Al4GaAuSc (P4/mmm, tetragonal) was studied in DFT-PBEsol, where its lowest optical phonon at the zone centre (negative if imaginary) equals 83.76 cm⁻¹, its resistivity from phonons at 300 K (in the basal plane) equals 24.23 μΩ cm, its resistivity from phonons at 300 K (along c) equals 37.43 μΩ cm, its electron-phonon coupling constant λ equals 0.721 and its electrons' mean free path at 300 K equals 5.883 nm. nitrogen(IV) oxide (Im-3, cubic) (at 2 GPa) was studied in PET-MAD-S 1.6+D3(BJ) (machine-learned potential), where its lowest optical phonon at the zone centre (negative if imaginary) equals 76.90 cm⁻¹.